| Crystal | Symmetry | Case | Method | Remark | Result |
|---|---|---|---|---|---|
| hydroxylated monoclinic ZrO2(-111), with 4.5 bridging OH per nm² | - | surface Zr atom (bonded to 6 O, and to O of the adsorbate; 1.5 Å below the adsorbate-free surface's top heavy atom) beside intact adsorbed EtCOOH, coverage 0.75 per nm² | HSE06 ΔSCF on r2SCAN+rVV10 geometries | its lab check passed, but had no case like this; its calibration, in a metal, may not carry over; at best metastable, as a reacted form is lower; a bond of the surface opens; less sure for a transition metal in a compound | BE(Zr 3d5/2) relative to E_vac of the surface prior to adsorption (single-line experimental calibration) 186.23 eV |
| bare (101̄0) face of AlN | - | surface Al atom (bonded to 3 N, and to N of the adsorbate; 0.1 Å above the adsorbate-free surface's top heavy atom) beside reacted HfCp(NMe2)3 (split into C9H17HfN2 (on Al and N) and C2H6N (on Al)), areal coverage of 0.59 per square nanometer | HSE06 ΔSCF on r2SCAN+rVV10 geometries | its lab check passed, but had no case like this; its calibration, in a metal, may not carry over; other products may be lower | BE(Al 2p3/2) relative to E_vac of the surface prior to adsorption (single-line experimental calibration) 77.13 eV |
| surface reaction N₂O(ads) → NO(ads) + N(ads) on Cp-covered Mo(110) (2.3 Cp nm⁻²) | - | surface cell area 1.75 nm² | harmonic transition-state theory on rev-vdW-DF2 | this method missed its lab check on clean surfaces' barriers; an adsorbed state may be short-lived; it may split as it lands | log10(k1/s⁻¹), forward step, T = 200 °C 8.5; log10(k1/s⁻¹), forward step, T = 300 °C 9.3; log10(k1/s⁻¹), forward step, T = 400 °C 9.8 |
| the gas-phase ligand exchange MoF5 + SiCl4 → MoClF4 + SiCl3F | - | - | ωB97X-D3(BJ) | - | Mo–Cl internuclear separation for the new bond in the first-listed product 2.21 angstrom; Mayer bond order of the new Mo-Cl bond in the first product 1.17; first product's Hirshfeld charge on molybdenum 0.98 e; Si-F distance (new bond, second product) 1.58 angstrom; Mayer bond order (MBO) of the newly formed Si–F bond in the second product 1.18; net charge on Si in the second product from Hirshfeld population analysis 0.42 e |
| a single Zr adatom on Cu(100) | - | - | transition-state theory on PBEsol with r2SCAN+rVV10's prefactor | the same calculation in r2SCAN+rVV10 missed its lab check on barriers; the prefactor is assumed, and may be tenfold off | single-path rate of place exchange between adatom and surface atom at 25 °C 13 s⁻¹; single-path rate of place exchange between adatom and surface atom at 100 °C 2500 s⁻¹; single-path rate of place exchange between adatom and surface atom at 250 °C 980000 s⁻¹; single-path rate of place exchange between adatom and surface atom at 400 °C 2.7e+07 s⁻¹ |
| In–P oxidation by H₂O₂(aq) in InP modeled as the In(OH)₂(H₂O)-PH₂ cluster | - | stepwise oxidation mechanism, 3 additional explicit waters, etchant concentration 1 mol/L | LC-ωPBE-D3(BJ)/SMD//B3LYP-D4 | this method missed its lab check; includes the metal's uptake of water; the metal may hold too few waters | fourth transition-state free energy with respect to infinitely separated reactants (2 hydrogen transfers, 25 °C) -308.0 kJ/mol; ΔG of TS5 (In–P cleavage) vs. separated reactants at 25 °C -294.8 kJ/mol |
| amorphous HfO2 with 6.7 OH per nm² | - | band of the O-H stretch of OH bonded to two Hf (one mode per cell) at the reacting site before the step O-H* + SiMe3(NMe2) → O-SiMe3* + HNMe2, 1.2 nm² cell | r2SCAN+rVV10 | not checked against measurements; one small patch, and a learned potential made the glass | out-of-plane IR intensity per cell 41 km/mol |
| a single Nb adatom at a close-packed step of Ag(100) | - | - | transition-state theory on RPBE with r2SCAN+rVV10's prefactor | the same calculation in r2SCAN+rVV10 missed its lab check on barriers; the adatom is metastable, as it's lower once it enters or rearranges the surface; the prefactor is assumed, and may be tenfold off | exchange-mediated step-descent rate per path, 25 °C 3.9e+08 s⁻¹; exchange-mediated step-descent rate per path, 100 °C 2.3e+09 s⁻¹; exchange-mediated step-descent rate per path, 250 °C 1.8e+10 s⁻¹; exchange-mediated step-descent rate per path, 400 °C 5.6e+10 s⁻¹ |
| OH-terminated α-Al₂O₃(0001) with 15.3 bridging OH nm⁻² | - | band of the Mo-F stretch of F bonded to Mo (one mode per cell) at the reacting site after the step O-H* + (O)2MoF4* → (O)3MoF3* + HF (earlier: MoF6 binds at O-H and loses F as HF, then the grafted group loses F as HF to another O-H), cell area 1.4 nm² | rev-vdW-DF2 | the product may have lower forms | average length of the bonds undergoing the stretching vibration 1.888 angstrom |
| zincblende gallium(III) arsenide | - | complex of As on the Ga site and Be at the Ga position, charge 0, spin 1/2, about Cs symmetry, nucleus: Ga with 4 As at 2.45 to 2.46 Å, 10.14 Å from the atom with the most spin | HSE | the isotropic part lacks core polarization | ⁶⁹Ga A-tensor eigenvalue of least magnitude 58.7 MHz; middle principal value of A(⁶⁹Ga) by magnitude 59.0 MHz; principal value of A(⁶⁹Ga) with the greatest magnitude 64.6 MHz |
| a single Au adatom on Al(111) under 3% of biaxial tension | - | - | transition-state theory on r2SCAN+rVV10 | not checked against measurements | per-path rate constant for hopping in the lowest-barrier direction at 25 °C 2.3e+10 s⁻¹; per-path rate constant for hopping in the lowest-barrier direction at 100 °C 5.4e+10 s⁻¹ |
| isolated Pt adatom on Cl-terminated Si(100)-(2×1) (one Cl per dimer atom) | - | - | r2SCAN+rVV10 | the adatom is metastable, as it's lower once it enters or rearranges the surface | closest Si separation at the energetically most favourable adsorption site 2.25 angstrom; had at the global-minimum site (zero at the clean surface's outermost atom) -0.77 angstrom; net atomic charge from Bader analysis at the most stable site -1.14 e; absolute Hirshfeld spin moment of the adatom at its most stable site 0.00 μ_B |
| amorphous Ga-Zn oxide (Ga:Zn = 1:2) | - | Ga atom (bonded to 4 O; to 5 O without the defect; 2.50 Å from the defect) at an O vacancy holding one H (charge +1; as H on metal; the missing O was bonded to 3 Ga; nearest metals Ga at 1.8 Å, Ga at 1.9 Å, Ga at 2.5 Å, Zn at 3.4 Å and Zn at 3.6 Å) | HSE06 on r2SCAN geometries | such values missed their lab check; a learned potential made the glass; includes a lasting rearrangement of the glass; the sign means little, as η is near 1 | NQCC C_Q for Ga-71 -20.9 MHz |
| a-InZnO (In:Zn = 1:5) | - | O atom (bonded to 5 Zn; to 4 Zn without the defect; 3.60 Å from the defect) at interstitial H (charge -1; as a hydroxyl; nearest metals Zn at 2.5 Å, Zn at 2.5 Å, Zn at 2.5 Å, Zn at 2.6 Å and Zn at 3.1 Å) | r²SCAN | not checked against measurements; a learned potential made the glass; it may ionize in a larger cell; metals trap two of the electrons, and in HSE06 such forms are almost never as stable as charge +1; without the cell's charged background, about 0.2 eV higher per unit of positive charge; with the core hole its sign may differ | initial-state O 1s binding energy relative to the average for oxygen in the defect-free film -0.12 eV; change in the atom's initial-state O 1s binding energy on introducing the defect -0.09 eV |
| vitreous GeS₂ | - | reaction Ge-S + H2S → Ge-SH + H-S of one molecule with one Ge-S bond, before reaction, molecule next to a 2.26 Å scissile bond chosen as representative, where the attacked germanium has 4 S ligands and the leaving sulfur binds 2 Ge at 82° to the bond | r2SCAN+rVV10 | a learned potential made the glass | distance of the departing sulfur atom from the attacked germanium atom 2.27 angstrom; Ge···S separation of the attacked centre and the guest molecule's S 3.99 angstrom; S(molecule)–H(transferred) distance 1.34 angstrom; S···H distance (leaving atom to transferred atom) 4.07 angstrom |
| Co(CH₂CHCH₂)(CO)₃* dissociation into Co(CO)₃* and CH₂CHCH₂* on Co(0001) | - | - | r2SCAN+rVV10//rev-vdW-DF2 | the same calculation in rev-vdW-DF2 missed its lab check; its magnetic state may differ from rev-vdW-DF2's; it probably has a faster way to split | transition-state energy relative to the gas-phase reactant -2.61 eV |
| vitreous CaMgSi₂O₆ | - | reaction Si-O + NH3 → Si-NH2 + H-O of one molecule with one Si-O bond, at one 1.6 Å bond picked as typical, with the attacked Si bonded to 4 O, and the leaving O to 1 Si, 1 Mg and 1 Ca at angles of 118° and 144° to the bond | r2SCAN+rVV10 | barely checked against measurements; a learned potential made the glass; other bonds change too; probably about 0.2 eV too low, to judge by coupled cluster on molecules; the search is unsure in glasses with a metal; includes the molecule's move from another atom, where it may react more easily; leaves out any barrier to the bond's final parting | barrier height from the molecule's lowest-energy configuration adjacent to the bond 1.49 eV |
| amorphous In-Ga-Zn oxide (In:Ga:Zn = 2:1:2) | - | O atom (bonded to 1 In, 1 Ga and 1 Zn; 3.71 Å from the defect) at interstitial H (charge -1; as a hydroxyl; nearest metals Zn at 2.3 Å, Zn at 2.4 Å, In at 2.4 Å, Zn at 2.5 Å and Ga at 3.3 Å) | r²SCAN | such values missed their lab check; a learned potential made the glass; it may ionize in a larger cell; metals trap two of the electrons, and in HSE06 such forms are almost never as stable as charge +1 | NQCC C_Q for ¹⁷O 5.71 MHz; quadrupolar asymmetry 0.22 |
| fluorine substituting for oxygen at the 180-degree domain wall on (213̄0) in wurtzite ZnO | - | IDB* inversion domain boundary, kinks every 2½ unit cells, wall step by motion of these kinks, defect charge +1, 1 defect per 89 Å² of wall | r2SCAN on r2SCAN+rVV10 geometries | not checked against measurements | domain-wall motion barrier without the defect, for the same wall area 0.486 eV |
| gaseous Si(NiPr2) | - | name: (diisopropylamido)silicon | binary-encounter-Bethe (BEB) theory on G0W0 levels//ωB97X-D3(BJ) | not checked against measurements | total electron impact ionisation cross-section at 50 eV 23.1 Å²; total electron impact ionisation cross-section at 70 eV 23.9 Å²; total electron impact ionisation cross-section at 100 eV 22.9 Å²; total electron impact ionisation cross-section at 200 eV 17.7 Å²; total electron impact ionisation cross-section at 500 eV 10.2 Å²; total electron impact ionisation cross-section at 1000 eV 6.13 Å² |
| a-GaZnO (Ga:Zn = 1:5) | - | Zn atom (bonded to 3 O; to 4 O without the defect; 1.83 Å from the defect) at an O vacancy (charge 0; the missing O was bonded to 1 Ga and 3 Zn; nearest metals Zn at 1.4 Å, Zn at 1.8 Å, Zn at 1.9 Å, Ga at 3.0 Å and Zn at 3.4 Å) | LAK on r2SCAN geometries | such values missed their lab check; a learned potential made the glass; includes a lasting rearrangement of the glass | ⁶⁷Zn NMR quadrupolar coupling parameter C_Q 23.5 MHz |
| amorphous Ga-Zn oxide (Ga:Zn = 5:1) | - | O atom (neighbours Ga at 1.82 Å (which has 4 O), Ga at 1.86 Å (4 O), Zn at 2.03 Å (4 O)), defect-free, quenched sample 8, 1 eV broadening, energy scale calibrated to ZnO's measured peak | r2SCAN with half a core hole | such values missed their lab check; a learned potential made the glass | X-ray absorption onset E_onset at the O K edge (0.25 Mb criterion) 532.58 eV; centroid energy of the O K-edge absorption spectrum between 528 and 548 eV 539.11 eV; energy position of peak 1 of 4 in the O K-edge X-ray absorption near-edge structure 534.1 eV; O K-edge absorption peak energy (2nd of 4 peaks) 536.9 eV; energy position of peak 3 of 4 in the O K-edge absorption spectrum 539.6 eV; energy position of peak 4 of 4 in the O K-edge X-ray absorption near-edge structure 546.3 eV |
| gaseous TaH2Cl | - | name: chlorodihydridotantalum | binary-encounter-Bethe (BEB) theory on G0W0 levels//ωB97X-D3(BJ) | not checked against measurements | total electron impact ionisation cross-section at 50 eV 9.91 Å²; total electron impact ionisation cross-section at 70 eV 10.0 Å²; total electron impact ionisation cross-section at 100 eV 9.46 Å²; total electron impact ionisation cross-section at 200 eV 7.19 Å²; total electron impact ionisation cross-section at 500 eV 4.10 Å²; total electron impact ionisation cross-section at 1000 eV 2.45 Å² |
| an O vacancy near the interface of orthorhombic HfO2(100) on amorphous SiO2 | - | 5.0 Å into the amorphous SiO2 from interface 1, total charge 0, reaction: Si-Si + a free H atom → Si• + H-Si, or a bridge of H | LC-ωPBE | one path at one site in one model; an end point may not be fully relaxed; may include a change elsewhere in the stack; more than one step, with one saddle converged; the path dips below its end; not checked against measurements | reverse energy barrier 1.31 eV |
| NH3 adsorbed on Ir(211) precovered with 14.6 F per nm² | - | 1.09 nm² cell | rev-vdW-DF2 | the layer has a lower arrangement that the search missed | shortest adsorbate-to-substrate N–Ir bond distance 2.11 angstrom; N–H bond length in the adsorbate 1.03 angstrom |
| t-BaTiO₃(001) (space group P4mm) between VN(001) electrodes in short circuit | - | 16 cation planes thick, ending in TiO2 below and BaO above, rock-salt VN strained to fit the film, abrupt single-domain model, polarized toward the top interface, planes counted from the interface that the polarization points away from | r2SCAN+rVV10 | not checked against measurements | avg. cation Bader charge, cation plane no. 1 2.20 e; avg. cation Bader charge, cation plane no. 2 1.57 e; avg. cation Bader charge, cation plane no. 3 2.28 e; avg. cation Bader charge, cation plane no. 4 1.56 e; avg. cation Bader charge, cation plane no. 5 2.28 e; avg. cation Bader charge, cation plane no. 6 1.56 e |
| Ir/Zr(0001) (single adatom, B step, triangular microfacet) | - | - | transition-state theory on r2SCAN+rVV10 with PBEsol's prefactor | this method missed its lab check on barriers; the slab's magnetism may be an artefact | interlayer mass-transport rate per path, hopping mechanism, downward, at 25 °C 2.6e-21 s⁻¹; interlayer mass-transport rate per path, hopping mechanism, downward, at 100 °C 1.1e-14 s⁻¹; interlayer mass-transport rate per path, hopping mechanism, downward, at 250 °C 3.9e-07 s⁻¹; interlayer mass-transport rate per path, hopping mechanism, downward, at 400 °C 0.0059 s⁻¹ |
| alpha-quartz SiO2 | P3221 | C on O's site next to interstitial Li, net spin 1 μB at charge 0 and 0 μB at charge -1 | r²SCAN | - | mass-weighted structural difference ΔQ = (Σ mi ΔR_i²)^½ between charge states 0 and -1 1.87 amu^½ Å; largest shift in atomic position between the relaxed 0 and -1 charge states 0.13 angstrom |
| a-InZnO (In:Zn = 2:1) | - | O atom (bonded to 3 In and 1 Zn at 1.91 to 2.46 Å), no defects, quench #6 | HSE06 on r2SCAN geometries | such values missed their lab check; a learned potential made the glass | NQCC C_Q for ¹⁷O 3.56 MHz |
| p(2×2) asymmetric-dimer reconstruction of clean Ge(100) | - | N atom (in C6H18N3Sn; bonded to 2 C and Sn, and to Ge of the surface; one of 2 alike) of the adsorbed product of the step Sn(NMe2)4 → Sn(NMe2)3* + NMe2*, areal coverage of 0.78 per square nanometer | HSE06 ΔSCF on r2SCAN+rVV10 geometries | not checked against measurements; the product may have lower forms | N 1s binding energy shift with respect to N bound to 2 C and one Sn in gas-phase TDMASn 0.62 eV |
| planar-constrained hexagonal h-AlN with 8.33% of the cations replaced by Zn and 8.33% by Ti | - | film constrained in plane to the (0001) net of the wurtzite phase, equibiaxial strain -3%, alloy modeled by one Al₄₀Zn₄Ti₄N₄₈ SQS | HSE06 on r2SCAN+rVV10 geometries | not checked against measurements | relative energy (wurtzite film = 0) 592.7 meV per formula unit |
| cubic Y2O3 | Ia-3 | Hf on Y's site next to N on O's site, charge -1, spin 1/2, on the Y site with 6 O at a mean 2.28 Å, about C1 symmetry, nucleus: O with 4 Y at 2.21 to 2.28 Å, 4.15 Å from the atom with the most spin | r2SCAN on HSE06 geometries | - | eQV_zz/h at the ¹⁷O nucleus -0.91 MHz; net spin within the atom's Voronoi cell 0.063 electrons |